Computed values

Task: estimate the r2SCAN result for an O vacancy near the interface of nitrided SiO2 on 4H-SiC(11-20) (0.6 Å into the amorphous SiO2 from interface 1, at a site bonded to 2 Si) (remark: one site in one model; shallow levels aren't counted).
Answer: most stable charge state from the VBM to the CBM of 4H-SiC 0.00 e